Calculated properties

Q: What does HSE06 give for a P atom occupying an O lattice site (P_O) (site 3 of 4) in orthorhombic lanthanum aluminum oxide (La3AlO6) [Cmc21, orthorhombic] (1-in-24 replacement)?
A: The lattice parameter a is 9.491 Å, the b is 11.80 Å, the lattice constant c is 5.690 Å, the average distance from the dopant site to its nearest neighbor is 2.292 Å and the ΔV/V (per-atom volumes) is 2.945 %.

Task: estimate the r2SCAN result for a Pb atom occupying a Si lattice site (Pb_Si) in tetragonal scandium aluminum silicide (ScAl2Si) [I-4m2, tetragonal] (doped with 20% lead).
Answer: lattice parameter a 3.939 Å, lattice constant c 8.838 Å, avg. dopant–NN distance (12 neighbors) 2.998 Å and ΔV/V (per-atom volumes) 4.667 %

Task: estimate the r2SCAN result for a P atom occupying an As lattice site (P_As) in cubic vanadium manganese arsenide (VMn2As) [Fm-3m, cubic] (1-in-8 replacement).
Answer: lattice parameter a 5.660 Å, avg. dopant–NN distance (8 neighbors) 2.411 Å and ΔV/V (per-atom volumes) -0.924 %

Q: What does PBEsol give for a (110) film of YPd2Sn intermetallic (thickness t ≈ 7 Å)?
A: The lattice parameter a is 4.733 Å, the b is 6.694 Å, the mean NN distance is 2.800 Å and the height difference Δz between the highest and lowest atoms is 4.949 Å.

Task: estimate the r2SCAN result for orthorhombic Ba4NiO8Sb [Cmmm, orthorhombic].
Answer: lattice parameter a 5.767 Å, b 13.10 Å and lattice constant c 5.755 Å

Q: What does PBEsol give for tetragonal rubidium lithium selenide (RbLiSe) [P4/nmm, tetragonal]?
A: The lattice parameter a is 4.562 Å and the lattice constant c is 7.436 Å.

Q: What does r2SCAN give for Sr2Ag2In [C2/c]?
A: The lattice parameter a is 10.67 Å, the b is 6.161 Å, the lattice constant c is 8.870 Å, the calculated density is 5.932 g cm⁻³, the mean NN distance is 3.040 Å and the angle between the a and c axes of the conventional cell is 103.8 deg.

Q: What does r2SCAN+D3(BJ) give for a Cl atom occupying a Se lattice site (Cl_Se) (site 1 of 7) in trigonal ordered PtSe1.75Te0.25 [P3m1, trigonal] (1-in-21 replacement)?
A: The lattice parameter a is 3.773 Å, the lattice constant c is 20.87 Å, the avg. dopant–NN distance (3 neighbors) is 2.593 Å and the ΔV/V (per-atom volumes) is 0.523 %.

Task: estimate the r2SCAN result for Ag3PSe4 [Pmn21].
Answer: lattice parameter a 7.962 Å, b 7.340 Å, lattice constant c 6.675 Å, calculated density 5.708 g cm⁻³, mean NN distance 2.375 Å and separation of the closest pair of atoms 2.225 Å

Q: What does r2SCAN give for monoclinic vanadium boride (VB3) [C2/m, monoclinic]?
A: The lattice parameter a is 7.587 Å, the b is 2.941 Å and the lattice constant c is 5.890 Å.

Task: estimate the r2SCAN result for a Se atom occupying a Te lattice site (Se_Te) (site 2 of 4) in orthorhombic cadmium mercury telluride (CdHg2Te3) [Pmm2, orthorhombic] (1-in-12 replacement).
Answer: lattice parameter a 4.631 Å, b 13.88 Å, lattice constant c 6.522 Å, avg. dopant–NN distance (4 neighbors) 2.713 Å and ΔV/V (per-atom volumes) -1.436 %

Task: estimate the r2SCAN result for a P atom occupying a Sb lattice site (P_Sb) in tetragonal Ga4GeSb2Te [I-42m, tetragonal] (1-in-10 replacement).
Answer: lattice parameter a 6.010 Å, lattice constant c 12.04 Å, avg. dopant–NN distance (4 neighbors) 2.418 Å and ΔV/V (per-atom volumes) -1.798 %

Task: estimate the r2SCAN+D3(BJ) result for a Pt atom occupying a Ta lattice site (Pt_Ta) (site 1 of 3) in hexagonal tantalum selenide (TaSe2) [P-6m2, hexagonal] (1-in-16 replacement) (remark: doubtful: the cells may differ in a second way, such as a distortion that only some of them made, so their differences needn't come from the stated change).
Answer: lattice parameter a 3.444 Å, lattice constant c 25.74 Å and ΔV/V (per-atom volumes) 0.018 %

Q: What does r2SCAN+D3(BJ) give for As substituting for Te (site 1 of 2) in Hf5S2Se6Te2 [P3m1] (1 in 6)?
A: The lattice parameter a is 3.749 Å, the lattice constant c is 31.35 Å, the avg. dopant–NN distance (3 neighbors) is 2.678 Å and the ΔV/V (per-atom volumes) is -0.872 %.

Q: What does r2SCAN give for Zn substituting for Ga (site 4 of 4) in Ga7P5As2 [Imm2] (1 in 14)?
A: The lattice parameter a is 3.877 Å, the b is 27.37 Å, the lattice constant c is 5.506 Å, the avg. dopant–NN distance (4 neighbors) is 2.400 Å and the ΔV/V (per-atom volumes) is -0.276 %.

Q: What does PBEsol give for antiperovskite AlCSm3?
A: The lattice parameter a is 4.940 Å.

Task: estimate the r2SCAN result for a vanadium atom occupying a Mo lattice site in A15 GeMo3 [Pm-3n, cubic] (1-in-24 replacement).
Answer: lattice parameter a 4.926 Å, avg. dopant–NN distance (14 neighbors) 2.846 Å and ΔV/V (per-atom volumes) -0.542 %

Q: What does HSE06 give for a Li atom occupying a Ge lattice site (Li_Ge) in double perovskite GeLa2MgO6 (1-in-4 replacement)?
A: The lattice parameter a is 5.571 Å, the lattice constant c is 13.10 Å, the avg. dopant–NN distance (6 neighbors) is 1.980 Å and the ΔV/V (per-atom volumes) is 0.589 %.

Q: What does HSE06+D3 give for Re2SeTe3 [P-1]?
A: The lattice parameter a is 6.879 Å, the b is 7.040 Å, the lattice constant c is 7.137 Å, the calculated density is 9.550 g cm⁻³, the mean NN distance is 2.554 Å and the mean interlayer distance is 6.840 Å.

Q: What does r2SCAN give for orthorhombic MgRhIn2 intermetallic [Cmcm, orthorhombic]?
A: The lattice parameter a is 3.891 Å, the b is 9.826 Å and the lattice constant c is 8.378 Å.

Q: What does r2SCAN give for a Cu atom occupying a Nb lattice site (Cu_Nb) in A15 Nb3Pt (1-in-24 replacement)?
A: The lattice parameter a is 5.155 Å, the avg. dopant–NN distance (14 neighbors) is 2.974 Å and the ΔV/V (per-atom volumes) is -0.944 %.

Q: What does r2SCAN give for a Cd atom occupying a Hg lattice site (Cd_Hg) in tetragonal AgCuGeHgTe4 [I-4, tetragonal] (1-in-5 replacement)?
A: The lattice parameter a is 6.329 Å, the lattice constant c is 12.15 Å, the avg. dopant–NN distance (4 neighbors) is 2.860 Å and the ΔV/V (per-atom volumes) is -0.002 %.

Q: What does r2SCAN give for trigonal tantalum niobium vanadium carbide (TaNb2VC2) [P3m1, trigonal]?
A: The lattice parameter a is 3.080 Å, the lattice constant c is 9.685 Å, the calculated density is 9.219 g cm⁻³, the mean NN distance is 2.144 Å and the separation of the closest pair of atoms is 2.067 Å.

Q: What does r2SCAN give for hexagonal LaYNi4Ga2 intermetallic [P-6m2, hexagonal]?
A: The lattice parameter a is 4.136 Å and the lattice constant c is 9.338 Å.